Calculated properties

bare monoclinic HfO2(001), etch step PF3(g) → F (on 2 Hf) + PF2 (on 1 Hf and 1 O), with the surface's Hf-O parted (PF3 breaking its P-F bond), 1.06 nm² cell / r2SCAN+rVV10 (remark: not checked against measurements; the surface is metastable, as it has a lower form) / reactant adsorption energy before reaction (negative means binding): -0.87 eV / reaction energy with the separated reactants as the zero of energy: -3.26 eV
layered hexagonal (held flat) Al0.75Sc0.25N with Si on 6.25% of the cation sites and compensating vacancies on 2.08% of the cation sites, clamped to the wurtzite phase's (0001) plane at -3% biaxial strain, one quasi-random Al32Sc12Si3N48 cell / DFT (LDA) (remark: not checked against measurements) / a-axis length: 3.098 angstrom / c-axis lattice constant: 4.606 angstrom
interstitial F at the coincidence interface of B20 CoSi(001) with Ti(0001), one solute atom per 1.15 nm², matched at 6:15 surface cells, rotated by 0°, Ti strained by 3.4% and -0.5% / DFT-PBEsol (remark: not checked against measurements; an idealized interface, with no sites tried inside the Ti; the partner has distorted; a lower, rearranged form isn't counted; the interface was relaxed in a higher electronic state) / segregation energy at the most stable site, relative to an interstitial site in bulk CoSi (negative = favourable): -6.37 eV
amorphous indium gallium zinc oxide with an atomic ratio of In:Ga:Zn = 3:2:1, O atom (bonded to 1 In and 2 Ga; 3.89 Å from the defect) at interstitial H (charge -1; as H on metal; nearest metals In at 1.9 Å, In at 1.9 Å, Zn at 2.3 Å, In at 2.7 Å and Ga at 3.3 Å) / DFT-r2SCAN (remark: such values missed their lab check; a learned potential made the glass; usually not the lowest form at this charge) / C_Q (e²qQ/h) of ¹⁷O: 4.88 MHz / electric field gradient asymmetry parameter: 0.17
amorphous Si28B6P4O75 (BPSG, 3 B : 2 P : 14 Si), reaction B-O + CH3OH → B-OCH3 + H-O of one molecule with one B-O bond, at one 1.35 Å bond picked for a low product, with the attacked B bonded to 3 O, and the leaving O to 1 B and 1 Si at an angle of 155° to the bond, at the transition state / r2SCAN+rVV10 (remark: the glass is a bond-switching model; a higher saddle may lie on the way) / Bader effective charge of the B being attacked: 2.44 e / q_Bader(leaving O): -1.53 e / Bader charge of the molecule-derived O: -1.34 e / Bader charge q(H) of the transferred atom: 0.66 e
amorphous In-Ga-Zn oxide (In:Ga:Zn = 1:3:6), Ga atom (bonded to 4 O; 2.73 Å from the defect) at interstitial H (charge +1; as a hydroxyl; nearest metals Zn at 2.5 Å, Ga at 2.7 Å, In at 2.8 Å, Zn at 3.0 Å and Zn at 3.1 Å) / HSE06 on r2SCAN geometries (remark: such values missed their lab check; a learned potential made the glass) / ⁷¹Ga C_Q: 12.9 MHz
amorphous GaZnO_x (Ga/Zn = 2/1), Zn atom (bonded to 4 O at 1.93 to 2.02 Å), no defects, quench #6 / HSE06 on r2SCAN geometries (remark: such values missed their lab check; a learned potential made the glass) / ⁶⁷Zn quadrupole coupling constant (C_Q): 12.6 MHz
aqueous-phase [Fe(C4H5O6)(H2O)4]+, octahedral, quintet, ligand bound by 1 alcohol OH and 1 carboxyl O, protonated at alcohol O, carboxyl O and coordinated alcohol O; ligand, in any protonation state: L-tartrate / ωB97M-V/SMD//B3LYP-D4 with no outer waters / Fe-O(carboxyl) bond order (Wiberg): 0.23 / Fe–OH (ligand alcohol) Wiberg bond order: 0.12 / smallest Wiberg bond order among the Fe–OH2 bonds: 0.15 / largest Wiberg index between iron and any aqua ligand: 0.16
pristine (110) facet of AlAs, reaction NH3(g) → NH2* + H* (dissociative adsorption; NH2 goes to the Al atom and H to the As atom) at two bonded surface atoms (bare Al and bare As), calculated in a cell of 1.36 square nanometers / transition-state theory on HSE06-D3(BJ)//r2SCAN+rVV10 (remark: r2SCAN+rVV10 missed its lab check on barriers) / log10 of the reaction rate per free site (s⁻¹) from the gas phase at 1 Torr and 550 °C: 2.0 / log10 of the reaction rate per free site (s⁻¹) from the gas phase at 1 Torr and 700 °C: 2.2 / log10 surface reaction rate constant (s⁻¹, from the adsorbed state, 400 °C): -0.2 / log10 surface reaction rate constant (s⁻¹, from the adsorbed state, 550 °C): 2.3 / log10 surface reaction rate constant (s⁻¹, from the adsorbed state, 700 °C): 4.1
intermediate of the gas-phase ligand exchange Ni(EtCp)2 + AlCl3 → Ni(EtCp)Cl + Al(EtCp)Cl2, spin triplet, original bonds retained alongside the new ones / PBE0-D3(BJ)//ωB97X-D3(BJ) (remark: not checked against measurements) / H − H(separated reactants) at 298 K: -75.6 kJ mol⁻¹
isolated Ru_ad on Pt(111) with a 1/4 ML C adlayer / r2SCAN+rVV10 (remark: the program warned about an electronic state; the added element's arrangement is assumed) / shortest distance to an C atom at the most stable adsorption site: 1.93 angstrom / adatom height at the lowest-energy site, relative to the outermost atom of the clean surface: 1.27 angstrom / Bader charge in the most favourable adsorption site: 0.73 e / absolute Hirshfeld spin moment of the adatom at its most stable site: 0.00 Bohr magnetons
bare β-Si3N4(10-10), N atom (in C2H6N; bonded to 2 C, and to Si of the surface) of reacted Hf(NMe2)4 (split into C6H17HfN3 (on N and Si), H (on N) and C2H6N (on Si)), coverage 0.76 per nm² / HSE06 ΔSCF on r2SCAN+rVV10 geometries (remark: not checked against measurements; other products may be lower) / N 1s core-electron binding energy shift (ΔCEBE) relative to N coordinated by 2 C and one Hf in the free TDMAH molecule: 1.72 eV